crystal & system & method & remark & result \\
\hline
free-standing HfO₂ slab (parent phase: polar orthorhombic Pca21, orientation: (100), cation layers: 6) & polar axis along c, under -1.5% biaxial strain, clean surfaces & r2SCAN+rVV10 & this method missed its lab check & (d_1,2 − d_bulk)/d_bulk for cation planes numbered from the surface (mean over both sides of the slab) 1.6 %; (d_2,3 − d_bulk)/d_bulk for cation planes numbered from the surface (mean over both sides of the slab) 0.8 %; (d_3,4 − d_bulk)/d_bulk for cation planes numbered from the surface (mean over both sides of the slab) 0.6 % \\
t-Hf₀.₅Zr₀.₅O₂ (100) slab in vacuum (P42/nmc, 8 cation layers) & hkl relative to a 3.6 Å × 3.6 Å × 5.2 Å cell, alternating Hf and Zr cation planes, each surface covered with 4 H₂O per 37 Å² cell & r2SCAN+rVV10 & not checked against measurements & (d_1,2 − d_bulk)/d_bulk for cation planes numbered from the surface (mean over both sides of the slab) -10.6 %; (d_2,3 − d_bulk)/d_bulk for cation planes numbered from the surface (mean over both sides of the slab) 7.5 %; (d_3,4 − d_bulk)/d_bulk for cation planes numbered from the surface (mean over both sides of the slab) -5.2 %; (d_4,5 − d_bulk)/d_bulk for cation planes numbered from the surface (mean over both sides of the slab) 5.1 % \\
substrate-free film comprising 5 (111) cation planes of the cubic ZrO₂ crystal (P-43m) & 2 × (O → NH) per face per cell, cell area 45 Å² & r2SCAN+rVV10 & not checked against measurements; the film left that phase as it relaxed, and what it became depends on the search & (d_1,2 − d_bulk)/d_bulk for cation planes numbered from the surface (mean over both sides of the slab) -0.6 %; (d_2,3 − d_bulk)/d_bulk for cation planes numbered from the surface (mean over both sides of the slab) 0.6 % \\